First-principles data

At the DD-PBE0 on HSE06 geometries level, the H-Y pair (H(i)–Y(Zr)) in baddeleyite (O2Zr) (charge -1, spin 1/2, about C1 symmetry, nucleus: Zr with 7 O at 2.08 to 2.26 Å, 3.24 Å from the atom with the most spin) (remark: not checked against measurements; this charge is never the stable one) shows a ⁹¹Zr quadrupole coupling constant CQ of -14.0 MHz. At the PBEsol on HSE06 geometries level, the Ta-Al pair (Ta(Hf)–Al(Zr)) in HfO4Zr (Pc) (polar orthorhombic phase, Hf and Zr in alternate (001) planes, charge +1, spin 1/2, about C1 symmetry, nucleus: Zr with 7 O at 2.04 to 2.48 Å, 2.48 Å from the atom with the most spin) (remark: not checked against measurements; a lower, rearranged state exists) shows a ⁹¹Zr quadrupole coupling constant CQ of -34.4 MHz.